Calculated properties

bixbyite In2O3 in Ia-3, Li on In's site, charge 0, on the In site with 6 O at 2.13 to 2.23 Å, atom: Li with 6 O at 2.10 to 2.24 Å, part of the defect | r2SCAN ΔSCF (remark: such values missed their lab check, which had only other elements) | Li 1s BE shift referenced to the lithium-on-indium defect with charge -2: 0.56 eV | initial-state contribution to the Li 1s core-level shift relative to substitutional Li on the In site in charge state -2: 0.63 eV | final-state contribution to the Li 1s core-level shift relative to Li on the In site in charge state -2: -0.07 eV
hexagonal cobalt (Co) in No. 194, cleavage along a (0001) plane decorated with H interstitials, 38.25 H atoms/nm² (2 per primitive in-plane cell), charge-neutral supercell, cleaved between atomic layers 1.98 Å apart | PBEsol | largest local moment μ_max in the unrelaxed, widely separated halves: 1.65 μ_B
bare RuAl(110), C atom (in CO; bonded to O, and to Ru of the surface) of reacted COS (split into CO (on Ru) and S (on Al and Ru)), coverage 1.00 per nm² | r2SCAN ΔSCF on r2SCAN+rVV10 geometries (remark: its lab check passed, but had no case like this; other products may be lower) | C 1s binding energy (referenced to the Fermi level, calibrated to one measured line): 285.65 eV
F on O's site in amorphous In-Ga-Zn oxide (In:Ga:Zn = 4:2:3), at an O site originally bonded to Ga at 1.89 Å, Ga at 1.92 Å, In at 2.29 Å, In at 2.30 Å | HISS (remark: a learned potential made the glass; not checked against measurements; one site in one model) | transition level (−/+) below E_c: -0.83 eV
gas-phase reaction NbF5 + SiH4 → NbHF4 + SiH3F | transition-state theory on CCSD(T)//PBE0-D3(BJ) (remark: not checked against measurements) | log10 of the rate per molecule in s⁻¹ at a co-reactant partial pressure of 100 Pa and 200 °C: -5.1 | log10 of the rate per molecule in s⁻¹ at a co-reactant partial pressure of 100 Pa and 300 °C: -3.7 | log10 of the rate per molecule in s⁻¹ at a co-reactant partial pressure of 100 Pa and 400 °C: -2.7
TiN(111) ending in a complete oxygen layer at the would-be nitrogen sites, with every third O atom bonded to H, reaction Mo(MeCp)(CO)2(NO) → Mo(MeCp)(CO)(NO)* + CO (Mo(MeCp)(CO)2(NO) = dicarbonyl(methylcyclopentadienyl)(nitrosyl)molybdenum), 0.93 nm² supercell | RPBE//r2SCAN+rVV10 (remark: not checked against measurements) | final-state energy with products adsorbed, relative to reactants at infinite separation: 2.02 eV | overall reaction energy, separated reactants to separated products: 1.85 eV | ΔE_r for non-interacting reactants going to non-interacting products, with the surface annealed: 1.89 eV | product desorption energy: -0.17 eV
Al2O3(0001) (α phase, clean surface), C atom (bonded to 3 H and N; one of 6 alike) of intact adsorbed SiH(NMe2)3, adsorption density 0.73 nm⁻² | HSE06 ΔSCF on r2SCAN+rVV10 geometries (remark: its lab check passed, but had no case like this) | carbon 1s ionisation energy referred to the adsorbate-free surface's vacuum level after calibration against a single measured line: 291.53 eV
bare W(110) versus amorphous Si3N4 with 4.3 NH2 and 4.3 NH per nm², initial uptake of HfCl4 after the inhibitor benzenethiol (100 Pa; a full layer wherever it stays), precursor at 10 Pa | transition-state theory on r2SCAN+rVV10 (no better than guessing on published processes) (remark: this method missed its lab check on sticking probabilities; first steps on ideal surfaces, not a film's selectivity; one patch of a glass that a learned potential made; the limits are for a further step that takes 1 s or no time; the slab has a lower form; this approach missed its lab check on selectivity; uptake on Si3N4 may be too high; uptake on W(110) may be too high) | lower bound on log10(r_uptake on W(110) / r_uptake on Si3N4) at 150 °C: -3.7 | lower bound on log10(r_uptake on W(110) / r_uptake on Si3N4) at 250 °C: -6.4 | lower bound on log10(r_uptake on W(110) / r_uptake on Si3N4) at 350 °C: -8.2 | upper end of the range of log10(rate on W(110) / rate on Si3N4) for uptake at 150 °C: 0.0 | upper end of the range of log10(rate on W(110) / rate on Si3N4) for uptake at 250 °C: 0.0 | upper end of the range of log10(rate on W(110) / rate on Si3N4) for uptake at 350 °C: 0.0
cubic gold (Au) in No. 225, Ni substituting for Au at an intrinsic stacking fault (ISF) on (111) | PBEsol on r2SCAN geometries (remark: not checked against measurements; this method finds another magnetic state) | ΔE_seg (site adjacent to the fault plane, nearest position, negative = segregation favored): 0.078 eV | E_seg at the most stable site near the fault, negative for binding: 0.005 eV
amorphous indium gallium oxide (In:Ga = 1:5 in atomic ratio) with interstitial hydrogen, S1 (180-atom structural model) | DD-PBE0 + transition-state theory with r2SCAN prefactors (remark: a learned potential made the glass; the activation energy is too high, to judge by measurements) | Arrhenius activation energy of the defect diffusivity (q = +1, 100–400 °C): 1.41 eV | base-10 logarithm of the diffusivity prefactor D_0 in cm²/s in the +1 charge state, 100–400 °C: -1.3
alpha-quartz silica, O vacancy, q = +1, S = 1/2, approximately C1 symmetry | HSE06 (remark: this charge is never the stable one) | total spin population on the O atoms: 0.26 electrons | total spin population on the Si atoms: 0.74 electrons
atomic chlorine on the bare AlN(10-10) surface, 1.08/nm² coverage | ωB97M-V//r2SCAN+rVV10 (remark: not checked against measurements) | adsorption energy, defined as E(adsorbate/surface) − E(surface) − E(free adsorbate): -2.99 eV | binding energy relative to ½ Cl2 (negative = more stable than ½ Cl2): -1.74 eV
gaseous Ni(CO)3(OH2), name: aquatricarbonylnickel | B2GP-PLYP-D3(BJ)//ωB97X-D3(BJ) (remark: not checked against measurements; the double hybrid and the other functionals disagree; an electronic state is unsure) | vertical ionization potential: 9.57 eV
rutile TiO2 in P42/mnm, vacancy of O next to a vacancy of Ti, charge -1, spin 1/2, about C1 symmetry, nucleus: O with 3 Ti at 1.95 to 1.98 Å, 2.45 Å from the atom with the most spin | r2SCAN on HSE06 geometries (remark: this charge is never the stable one) | eQV_zz/h at the ¹⁷O nucleus: 1.48 MHz | integrated spin magnetization in the atom's Voronoi volume: 0.129 electrons
monoclinic IGZO (InGaZnO4) in No. 10, substitutional Al on the Ga site next to the O vacancy, no cation disorder, O site with first shell of 1 Ga + 3 In at mean distance 2.15 Å, net spin moment 0 μB in charge state +2 and 1 μB in charge state +1 | HISS (remark: one charge is never the lowest (negative U); the pair isn't bound at some charges; from an extrapolated curve; such barriers missed their lab check, and real ones can be far lower) | classical barrier to electron trapping by the defect in charge state +2, from configuration-coordinate curves: 0.07 eV | ΔE_b for e⁻ capture (Marcus), initial charge state +2: 0.09 eV | Marcus-theory energy barrier to hole capture, initial charge +1: 1.55 eV
Si0.5Ge0.5 (100) (2x1, H termination, 1 H/dimer atom), reaction Si-H* + ZnEt2 → Si-ZnEt* + C2H6 (ligand exchange on a hydrogen-ended surface), 1.22 nm² surface cell | ωB97M-V//r2SCAN+rVV10 with a CCSD(T) cluster correction (remark: not checked against measurements; one random arrangement of the alloy) | energy barrier measured from the adsorbed state: 1.58 eV | ΔE‡ measured from the infinitely separated reactants: 0.98 eV | reverse activation energy from the adsorbed products: 2.35 eV | overall activation energy, largest rise from any state to a later one, with desorption included: 1.58 eV
diamond cubic silicon, B on a lattice site next to the Co interstitial, charge 0, spin 1, about C3v symmetry, nucleus: Si with 4 Si at 2.35 to 2.37 Å, 4.4 Å from the atom with the most spin, mean of 6 alike | HSE06 | integrated spin magnetization in the atom's Voronoi volume: 0.005 electrons | spin-up minus spin-down s occupation in the atom's PAW sphere: 0.001 electrons | p contribution to the site's PAW-sphere spin magnetisation: 0.002 electrons
amorphous In-Zn oxide (In:Zn = 1:2), In atom (neighbours O at 2.06, 2.08, 2.17, 2.20 and 2.22 Å; nearest metal Zn at 2.91 Å; 3.12 Å from the defect) at interstitial H (charge 0; as H on metal; nearest metals Zn at 1.8 Å, Zn at 1.8 Å, In at 3.0 Å, In at 3.1 Å and Zn at 3.2 Å) | LAK on r2SCAN geometries (remark: a learned potential made the glass; the structure isn't a minimum in HSE06; the isotropic part lacks core polarization; this form is never the stable one in HSE06) | a_iso(¹¹⁵In): -21.7 MHz | ¹¹⁵In HFCC (smallest-magnitude principal component): -21.2 MHz | middle eigenvalue of the In-115 hyperfine matrix (ordered by magnitude): -21.6 MHz | largest-magnitude principal value of the ¹¹⁵In hyperfine tensor: -22.4 MHz
cubic KBi2 in No. 227, r2SCAN-relaxed structure | HSE06 + Boltzmann transport with a constant mean free path (remark: not checked against measurements; without dispersion, so weakly bound layers or chains may lie too far apart) | orbital magnetoresistance with the field perpendicular to the current (three-axis average, field × mean free path = 100 T nm): 3.5 % | orbital magnetoresistance with the field perpendicular to the current (three-axis average, field × mean free path = 1000 T nm): 81 % | three-axis-averaged longitudinal orbital magnetoresistance at Bλ = 100 T·nm: 2.4 % | three-axis-averaged longitudinal orbital magnetoresistance at Bλ = 1000 T·nm: 46 %
hexagonal cadmium sulfide (CdS) in No. 186, shear displacement of 1/3[-12-10] across the (10-10) slip plane, cut between adjacent atomic planes with a spacing of 2.40 Å | PBEsol on r2SCAN geometries (remark: not checked against measurements) | unstable stacking energy, atoms relaxed only perpendicular to the fault plane: 561 mJ/m²
gaseous Si3Cl8, name: octachlorotrisilane | r2SCAN-D4//ωB97X-D3(BJ) (remark: not checked against measurements) | VEA: 0.61 eV | vertical detachment energy (VDE) of the anion: 2.83 eV
ionizing collision of an electron with a free PFCl molecule producing PCl + F⁺ + 2e | PBE0-D3(BJ)//ωB97X-D3(BJ) (remark: not checked against measurements) | thermodynamic energy threshold E_thr at 0 K: 22.18 eV
layered hexagonal AlN doped with 16.7 cat% Gd, held flat, film constrained in plane to the (0001) net of the wurtzite phase, equibiaxial strain -2%, alloy modeled by one Al40Gd8N48 SQS | r2SCAN+rVV10 | volume/cation: 22.64 Å^3 | axial ratio c/a: 1.653 | mean in-plane stress (tensile positive): -20.3 GPa
amorphous InGaZnO_x (In/Ga/Zn molar ratio 2/2/1), O atom (bonded to 3 Ga; 3.96 Å from the defect) at interstitial H (charge -1; as a hydroxyl; nearest metals Ga at 2.3 Å, In at 2.5 Å, In at 2.7 Å, In at 2.9 Å and Zn at 3.2 Å) | r²SCAN (remark: such values missed their lab check; a learned potential made the glass; metals trap two of the electrons, and in HSE06 such forms are almost never as stable as charge +1) | ¹⁷O quadrupolar coupling constant C_Q: 5.12 MHz | EFG asymmetry parameter η: 0.18
hexagonal copper(I) phosphide (Cu3P) in No. 185, r2SCAN-relaxed structure | r2SCAN + Boltzmann transport with a constant mean free path (remark: this method missed its lab check; a component's sign depends on the scattering that is assumed) | low-field ordinary Hall constant at 295 K for a field applied along the a direction (positive if hole-like): 32.9 ×10⁻¹⁰ m³/C | ordinary weak-field Hall coefficient at 295 K with the field along the c axis (negative for electron-like carriers): 115 ×10⁻¹⁰ m³/C | direction-averaged ordinary low-field Hall coefficient R_H at 295 K (negative for electrons): 60.3 ×10⁻¹⁰ m³/C
amorphous InGaZnO_x (In/Ga/Zn molar ratio 1/3/2), O atom (bonded to 2 Ga and 1 Zn; 3.64 Å from the defect) at interstitial H (charge +1; as a hydroxyl; nearest metals Ga at 2.4 Å, Zn at 2.5 Å, Zn at 2.8 Å, Zn at 2.9 Å and Zn at 2.9 Å) | r²SCAN (remark: not checked against measurements; a learned potential made the glass; without the cell's charged background, about 0.2 eV higher per unit of positive charge; with the core hole its sign may differ) | O 1s binding energy shift without final-state effects, relative to the O average in the defect-free film: 0.11 eV | O 1s binding energy shift without final-state effects, relative to the same atom in the absence of the defect: 0.09 eV
cubic Laves phase Al2Sc, r2SCAN-relaxed structure | HSE06 | ρ₀ × λ, isotropic constant electron mean free path: 14.0 ×10⁻¹⁶ Ω m²
electron-impact fragmentation of ZrF4(C2H4) gas into the anion ZrF4⁻ and the cation C2H4⁺ | r2SCAN-D4//ωB97X-D3(BJ) (remark: not checked against measurements) | thermodynamic energy threshold E_thr at 0 K: 9.92 eV
isolated system of one neutral indium atom and one neutral iridium atom, lowest-lying state found, central collision (b = 0), energy in the centre-of-mass frame | scalar-relativistic Hartree-Fock (remark: not checked against measurements) | classical turning point at 300 eV: 0.998 Å | classical turning point at 1000 eV: 0.749 Å | classical turning point at 3000 eV: 0.552 Å
capacitor at V = 0 (film: wurtzite Al0.67Sc0.33N (0001), both electrodes: TiN (111) with Ti termination), 8 cation planes thick, ordered alloy with zigzag chains of the rarer cation, rock-salt TiN strained to fit the film, single domain, with 1/3 N added for each outermost cation at its top interface | LDA on r2SCAN+rVV10 geometries (remark: not checked against measurements; the electrode is strained by up to 5.6%; an interface reacted; carriers spilled into the film in r2SCAN+rVV10, so barriers and fields reflect a pinned band edge, not the interface) | Φ_Bn(P↑) − Φ_Bn(P↓), averaged over both interfaces: 0.34 eV
rhodium thermal ALD on the Rh(211) surface by alternating Rh(CH2CHCH2)(CO)2 and HCOOH pulses, doses: 10 Pa for 2 s then 100 Pa for 10 s, with 5 s purges | a mean-field microkinetic model on r2SCAN+rVV10//rev-vdW-DF2 (worse than guessing on published processes) (remark: this model missed its lab check; every site acts as a step edge in the model; the precursor already loosens a ligand as it lands; the model has no sink for the precursor's carbon, so any that stays limits growth; no sign that the precursor is stable; the slab's lower magnetic state isn't used) | upper temperature limit of the ALD window (scanned from 50 to 400 °C): 400 °C
initially clean a-HfO2 after O → 2 Br exchange at 2.5 O sites per nm², 1.20 nm² surface cell | r2SCAN+rVV10 (remark: a rebuilt layer, which a real surface needn't reach; one patch of a glass that a learned potential made) | valence band edge of the top half of the slab, referenced to the vacuum level: -6.94 eV | conduction band minimum of the slab's upper half relative to vacuum: -3.33 eV